amorphous GeAsSe (atomic ratio Ge:As:Se = 34:36:30) was studied in r2SCAN with HSE06's shift (remark: a learned potential made the glass), where its refractive index at 1550 nm equals 3.640.

Within r2SCAN with HSE06's shift, amorphous GeAsSbSe (atomic ratio Ge:As:Sb:Se = 12:18:25:45) (remark: a learned potential made the glass) is found to have a refractive index at 1550 nm of 3.508.

amorphous Si47Te27Se26 was studied in r2SCAN with HSE06's shift (remark: a learned potential made the glass), where its refractive index at 1550 nm equals 2.713.

amorphous InGeTeSe (atomic ratio In:Ge:Te:Se = 12:43:22:23) was studied in r2SCAN with HSE06's shift (remark: a learned potential made the glass), where its refractive index at 1550 nm equals 4.419.

Within r2SCAN with HSE06's shift, amorphous GeSbTe (atomic ratio Ge:Sb:Te = 31:34:35) (remark: a learned potential made the glass) is found to have a refractive index at 1550 nm of 5.149.

Within r2SCAN with HSE06's shift, amorphous GeSbTeSe (atomic ratio Ge:Sb:Te:Se = 15:10:24:51) (remark: a learned potential made the glass) is found to have a refractive index at 1550 nm of 3.170.

Within r2SCAN with HSE06's shift, amorphous GeSbPTe (atomic ratio Ge:Sb:P:Te = 16:18:15:51) (remark: a learned potential made the glass) is found to have a refractive index at 1550 nm of 4.917.

Within r2SCAN with HSE06's shift, amorphous GeSe (atomic ratio Ge:Se = 48:52) (remark: a learned potential made the glass) is found to have a refractive index at 1550 nm of 3.400.